First-principles data

At the HSE06 level, AcGaO3 (#221) (carriers: holes) shows a HSE06 hole effective mass along the lightest direction of 1.63 m₀, a HSE06-calculated hole mass mh along the highest-mass direction of 1.63 m₀, an assured m*_DOS,h (HSE06) of 3.70 m₀, a hole Fermi surface complexity factor (HSE06) of 7.4, an assured Nv*K* for holes (HSE06) of 2.9 and a smallest HSE06 direct gap between the top two valence bands near the band edge of 0.00 eV.

At the HSE06 level, Mg3TeO6 (#148) (carriers: holes) shows a HSE06 hole effective mass along the lightest direction of 5.68 m₀, a HSE06-calculated hole mass mh along the highest-mass direction of 5.90 m₀, an assured m*_DOS,h (HSE06) of 8.77 m₀, a hole Fermi surface complexity factor (HSE06) of 2.8, an assured Nv*K* for holes (HSE06) of 2.8 and a smallest HSE06 direct gap between the top two valence bands near the band edge of 0.12 eV.

At the HSE06 level, NaGaP (#12) (carriers: holes) shows a HSE06 hole effective mass along the lightest direction of 0.30 m₀, a HSE06-calculated hole mass mh along the highest-mass direction of 1.45 m₀, an assured m*_DOS,h (HSE06) of 1.19 m₀, a hole Fermi surface complexity factor (HSE06) of 2.7, an assured Nv*K* for holes (HSE06) of 2.7 and a smallest HSE06 direct gap between the top two valence bands near the band edge of 0.93 eV.

According to HSE06, Al2GeSe (#122) (carriers: holes) has a HSE06 hole effective mass along the lightest direction of 0.57 m₀, a HSE06-calculated hole mass mh along the highest-mass direction of 0.82 m₀, an assured m*_DOS,h (HSE06) of 1.54 m₀, a hole Fermi surface complexity factor (HSE06) of 6.3, an assured Nv*K* for holes (HSE06) of 1.9 and a smallest HSE06 direct gap between the top two valence bands near the band edge of 0.02 eV.

At the HSE06 level, AgInSeS (#9) (carriers: holes) shows a HSE06 hole effective mass along the lightest direction of 0.41 m₀, a HSE06-calculated hole mass mh along the highest-mass direction of 0.91 m₀, an assured m*_DOS,h (HSE06) of 0.62 m₀, a hole Fermi surface complexity factor (HSE06) of 1.0, an assured Nv*K* for holes (HSE06) of 1.0 and a smallest HSE06 direct gap between the top two valence bands near the band edge of 0.09 eV.

At the HSE06 level, CuCdAlS3 (#21) (carriers: holes) shows a HSE06 hole effective mass along the lightest direction of 1.61 m₀, a HSE06-calculated hole mass mh along the highest-mass direction of 2.43 m₀, an assured m*_DOS,h (HSE06) of 2.28 m₀, a hole Fermi surface complexity factor (HSE06) of 2.2, an assured Nv*K* for holes (HSE06) of 1.6 and a smallest HSE06 direct gap between the top two valence bands near the band edge of 0.03 eV.

At the HSE06 level, BaSn2P2 (P42mc) (carriers: holes) shows a HSE06 hole effective mass along the lightest direction of 0.46 m₀, a HSE06-calculated hole mass mh along the highest-mass direction of 2.06 m₀, a hole density-of-states effective mass (HSE06) of 1.20 m₀, an assured m*_DOS,h (HSE06) of 1.19 m₀, a hole Fermi surface complexity factor (HSE06) of 2.7 and an assured Nv*K* for holes (HSE06) of 2.7.

At the HSE06 level, Ba2InNbO6 (Fm-3m) (carriers: holes) shows a HSE06 hole effective mass along the lightest direction of 2.08 m₀, a HSE06-calculated hole mass mh along the highest-mass direction of 2.08 m₀, an assured m*_DOS,h (HSE06) of 4.24 m₀, a hole Fermi surface complexity factor (HSE06) of 4.7, an assured Nv*K* for holes (HSE06) of 3.4 and a smallest HSE06 direct gap between the top two valence bands near the band edge of 0.00 eV.

According to HSE06, inverse spinel Zn2SnO4 (#91) (carriers: holes) has a HSE06 hole effective mass along the lightest direction of 3.61 m₀, a HSE06-calculated hole mass mh along the highest-mass direction of 5.19 m₀, an assured m*_DOS,h (HSE06) of 8.87 m₀, a hole Fermi surface complexity factor (HSE06) of 7.9, an assured Nv*K* for holes (HSE06) of 3.9 and a smallest HSE06 direct gap between the top two valence bands near the band edge of 0.00 eV.

At the HSE06 level, AgZn2O(BO3) (#14) (carriers: holes) shows a HSE06 hole effective mass along the lightest direction of 1.26 m₀, a HSE06-calculated hole mass mh along the highest-mass direction of 7.30 m₀, an assured m*_DOS,h (HSE06) of 5.61 m₀, a hole Fermi surface complexity factor (HSE06) of 3.9, an assured Nv*K* for holes (HSE06) of 3.2 and a smallest HSE06 direct gap between the top two valence bands near the band edge of 0.00 eV.

At the HSE06 level, MgZn3O4 (#31) (carriers: both) shows a HSE06 hole effective mass along the lightest direction of 2.09 m₀, a HSE06-calculated hole mass mh along the highest-mass direction of 2.93 m₀, an assured m*_DOS,h (HSE06) of 3.45 m₀, a hole Fermi surface complexity factor (HSE06) of 1.6, an assured Nv*K* for holes (HSE06) of 1.6 and a smallest HSE06 direct gap between the top two valence bands near the band edge of 0.02 eV.